Computed values

Calculations on manganese disulphide (MnS2) (Pnnm) ([100] axis strained uniaxially by +1.5%) with AM05 (remark: doubtful) yield a DOS within ~0.2 eV of EF of 0.277 states/eV per atom.
Calculations on a nanosheet of Se2 Si1 Sn2 Te4 with DFT-LDA yield a DOS within ~0.2 eV of EF of 0.386 states/eV per atom.
With DFT (PBEsol), we obtain for Mo1 S6 Se1 (P4/mmm) (at p = 4 GPa) (remark: doubtful) a DOS within ~0.2 eV of EF of 0.596 states/eV per atom.
With SCAN, we obtain for Hf3 N5 Nb2 (R-3m) (at p = 3 GPa) a DOS within ~0.2 eV of EF of 0.331 states/eV per atom.
With DFT (r2SCAN), we obtain for C1 Ru1 Zr1 (P-62m) ((11-20) plane strained biaxially by +2.4%) a DOS within ~0.2 eV of EF of 0.442 states/eV per atom.
With DFT (PBEsol), we obtain for ThCr2Si2-type LaCo2P2 (I4/mmm) ((110) plane strained biaxially by +1%) a DOS within ~0.2 eV of EF of 0.825 states/eV per atom, a strain-induced change in total energy of 1.755 meV per atom and an average in-plane stress (tensile positive) of 2.067 GPa.
With GFN1-xTB (tight binding), we obtain for SbB3N4 (Imm2) (on the lattice of AlB3N4) (remark: doubtful: it relaxed to a cell whose proportions differ from the given one's by over 8%) a DOS within ~0.2 eV of EF of 0.460 states/eV per atom.
With LAK, we obtain for orthorhombic Ag3Sn ([100] axis strained uniaxially by +2.25%) a DOS within ~0.2 eV of EF of 0.262 states/eV per atom.
With DFT (r2SCAN), we obtain for ordered PtGe0.5Si0.5 (P21/m) (cell parameters taken from Ni2GeSi) a DOS within ~0.2 eV of EF of 0.201 states/eV per atom.
Calculations on molybdenum (Mo) (Im-3m) with PW91 yield a DOS within ~0.2 eV of EF of 0.614 states/eV per atom and a mean Fermi speed of 8.237 10⁵ m/s.
With DFT (r2SCAN), we obtain for Cu1 Ni1 Rh1 Ru1 (F-43m) a DOS within ~0.2 eV of EF of 0.974 states/eV per atom and a mean Fermi speed of 1.920 10⁵ m/s.
With revPBE+D3(BJ), we obtain for hcp Ag (P63/mmc) (-2% biaxial strain in the (0001) plane) a DOS within ~0.2 eV of EF of 0.280 states/eV per atom, a mean Fermi speed of 13.48 10⁵ m/s and an average in-plane stress (tensile positive) of -4.893 GPa.
With BLYP, we obtain for tungsten triselenide (WSe3) (P4/nmm) (remark: doubtful) a DOS within ~0.2 eV of EF of 0.314 states/eV per atom.
With DFT (PBEsol), we obtain for Fe2 Pd1 Pt1 (P3m1) a DOS within ~0.2 eV of EF of 1.024 states/eV per atom, a mean Fermi speed of 3.012 10⁵ m/s, a spin polarisation near the Fermi level of -64.70 % and a largest local magnetic moment (spin contribution) of 2.812 μB.
With DFT (PBE), we obtain for Ag3 Pt1 (Pm-3m) (cell parameters taken from Ag3In) (remark: doubtful) a DOS within ~0.2 eV of EF of 0.288 states/eV per atom.
With DFT (PBE), we obtain for Ag3 Au3 Cu2 (P-4m2) ((001) plane strained biaxially by -3%) (remark: doubtful: the k-mesh, or the interpolation on it, may be too coarse) a DOS within ~0.2 eV of EF of 0.327 states/eV per atom.
Calculations on Ag1 Au1 O1 (P4/mmm) (at p = 2.5 GPa) with revPBE+D3(BJ) yield a DOS within ~0.2 eV of EF of 0.228 states/eV per atom and a mean Fermi speed of 7.858 10⁵ m/s.
With MS2, we obtain for GaNbS4 (R-3m) a DOS within ~0.2 eV of EF of 0.360 states/eV per atom.
Calculations on Al1 N2 P1 (P-6m2) with DFT-LDA yield a DOS within ~0.2 eV of EF of 0.383 states/eV per atom and a mean Fermi speed of 5.043 10⁵ m/s.
With BLYP, we obtain for Hf1 N5 Nb2 Zr2 (I4mm) a DOS within ~0.2 eV of EF of 0.394 states/eV per atom.
With DFT-LDA, we obtain for ordered Sn0.25Si0.25Ge0.5 (R3m) (+1.6% biaxial strain parallel to (0001), zero out-of-plane strain) a DOS within ~0.2 eV of EF of 0.056 states/eV per atom, a strain-induced change in total energy of 5.794 meV per atom and an average in-plane stress (tensile positive) of 2.452 GPa.
With optB88-vdW, we obtain for Nb1 S1 Te1 (P-6m2) (+1.2% [1-100]/[0001] shear strain) a DOS within ~0.2 eV of EF of 1.114 states/eV per atom.
Calculations on HfNi2Si2 (I4/mmm) (-2% uniaxial strain along [001]) with PW91 yield a DOS within ~0.2 eV of EF of 0.484 states/eV per atom.
Calculations on orthorhombic SrCuO2 ((001) plane strained biaxially by -1%) with DFT (PBE) yield a DOS within ~0.2 eV of EF of 0.175 states/eV per atom and a strain-induced change in total energy of 1.899 meV per atom.